First-principles data

| Compound | Symmetry | Case | Theory | Remark | Result |
|---|---|---|---|---|---|
| alpha-quartz SiO2 | #154 | B incorporated on the Si sublattice paired with C incorporated on the Si sublattice, charge 0, spin 1/2, about C1 symmetry, nucleus: O with 1 Si at 1.66 Å, with the most spin | HSE06 | - | ¹⁷O isotropic hyperfine coupling constant -37.3 MHz; oxygen-17 anisotropic hyperfine constant b, defined by A∥ = a + 2b -136 MHz; eQV_zz/h at the ¹⁷O nucleus -16.0 MHz; ηQ 0.48; N↑ − N↓ in the atom's Voronoi cell 0.937 electrons; PAW-sphere s spin population of the atom 0.012 electrons |
| gas-phase ion-pair formation e⁻ + Ge(allyl)2 → Ge(allyl)⁺ + allyl⁻ + e⁻ | - | - | PBE0-D3(BJ)//ωB97X-D3(BJ) | not checked against measurements | 0 K thermochemical threshold energy 8.19 eV |
| Ruddlesden-Popper phase Ca2SnO4 | - | stress-free, space group Pbca, the ideal Ruddlesden-Popper cell's axes a ≤ b | PBEsol | the same calculation in PBEsol on the r2SCAN+rVV10 structure missed its lab check | optical dielectric constant ε_opt (E ∥ a) 3.99; high-frequency dielectric constant along b 3.99; clamped-ion dielectric constant in the c direction 3.88 |
| interstitial hydrogen in amorphous indium gallium oxide (In:Ga = 1:5) | - | mean over 9 sites with 1 In + 1 Ga around the hydroxyl's O, Fermi level at the conduction band minimum, against ½H2 | HSE06 | a learned potential made the glass; not checked against measurements | formation energy in charge state +1 -0.30 eV |
| wz-AlN:Sr,Hf with 8.33% Sr and 8.33% Hf as percentages of all cation sites | - | stress-free, one quasi-random Al40Sr4Hf4N48 cell | r²SCAN+rVV10 | - | effective coordination number of nitrogen 3.7; d_mean(N), bond length 1.919 Å |
| amorphous In-Ga-Zn-O (In:Ga:Zn = 1:3:2) | - | O atom (bonded to 2 In and 2 Ga; 3.99 Å from the defect) at interstitial H (charge -1; as a hydroxyl; nearest metals Zn at 2.3 Å, Ga at 2.4 Å, Ga at 2.4 Å, In at 2.8 Å and In at 3.2 Å) | r2SCAN | such values missed their lab check; a learned potential made the glass; metals trap two of the electrons, and in HSE06 such forms are almost never as stable as charge +1; includes a lasting rearrangement of the glass | C_Q(¹⁷O) -1.53 MHz; asymmetry parameter η of the electric field gradient tensor 0.26 |
| CH3CCH3/t-WSi2(112) (Si-terminated) | - | - | rev-vdW-DF2 | this method missed its lab check | formation energy (reference species: CH4(g), H2(g)) 1.83 eV |
| anatase TiO2 with 1 La for Ti and 1 F for O in 16 formula units | - | lowest arrangement found, stress-free, space group Pm | HSE06 on r²SCAN+rVV10 geometries | not checked against measurements | theoretical electronic band gap 3.5 eV |
| Ag | #225 | [1-10] step on the (110) surface, unreconstructed, one layer high, from the vicinal (7 7 -1) surface with terraces 14.2 Å wide | RPBE on rescaled PBEsol geometries | the same calculation in r2SCAN+rVV10 missed its lab check; not converged with the slab's thickness or the k-mesh; the unreconstructed terrace may be unstable against steps | step energy per repeat unit along the edge -29 meV; step formation energy β per unit length -9.6 meV/Å |
| gas-phase bond fission of NbBr3 yielding NbBr2 + Br | - | - | CCSD(T)//ωB97X-D3(BJ) | not checked against measurements | BDE(0 K) 3.61 eV |
| first intermediate in the aqueous cleavage of the Si-N bond of Si(NH2)3-N(CH3)SiH3 (a cluster model of SiCN) by acid hydrolysis with H3O⁺ | - | 3 further explicit waters, etchant at 1 mol/L, associative path; at this point: adduct | B3LYP-D4/C-PCM | - | Si–N distance to the leaving group 1.744 Å; interatomic distance between Si and O in the new bond 1.919 Å; ∠(new ligand–central atom–leaving group) 92 deg |
| Ca2Cu2Ga | Immm | r2SCAN structure, axes a < b < c | r²SCAN + Boltzmann transport with a constant mean free path | not checked against measurements | transverse ordinary magnetoresistance Δρ/ρ0 (three-axis mean, B × mean free path = 100 T·nm) 1.7 %; transverse ordinary magnetoresistance Δρ/ρ0 (three-axis mean, B × mean free path = 1000 T·nm) 51 %; orbital magnetoresistance with field parallel to current (average of three axes, B times mean free path = 100 T nm) 0.84 %; orbital magnetoresistance with field parallel to current (average of three axes, B times mean free path = 1000 T nm) 18 % |
| reaction cyclo[CH(SiH)CHCHCHCH]* → cyclo[CH(Si)CHCHCHCH]* + H* on Si-terminated TiSi(210) (axes b < c < a) | - | - | rev-vdW-DF2 | not checked against measurements | surface reaction energy ΔE, each adsorbate in its own cell 0.22 eV |
| NiSi2 | - | B step edge (close-packed, triangular microfacet) on the (111) face, fluorite structure, unreconstructed, terrace ending in a whole Si-Ni-Si layer, one layer high, from the vicinal (221) surface with terraces 11.0 Å wide, lowest-energy edge termination in PBEsol at midway chemical potentials, whose least coordinated atom is Ni with 6 neighbours, stoichiometric, for the Ni atom with 6 neighbours within 2.80 Å | PBEsol | - | atomic shift from the bulk-truncated position perpendicular to the vicinal plane (positive toward the vacuum) -0.19 Å; average bond length change relative to bulk -1.7 %; mean energy of the filled d states (EF set to zero) -2.94 eV |
| the reaction Ta(NH)F5* → TaF5* + NH* on N-terminated ε-TaN(10-11) | - | - | rev-vdW-DF2 | this method puts whole depositions too far uphill | surface reaction energy ΔE, each adsorbate in its own cell -0.58 eV |
| bilayer of α-In2Se3-type Ga2S3 (fourfold side down) on α-In2Se3-type Ga2S3 (fourfold side up) sliding from AcBbA BcCaB to AcBbA CaAbC stacking | - | sites lettered from the bottom, anions in capitals | LDA | not checked against measurements; the LDA lacks long-range dispersion | interlayer binding energy per unit area 8.49 meV Å⁻² |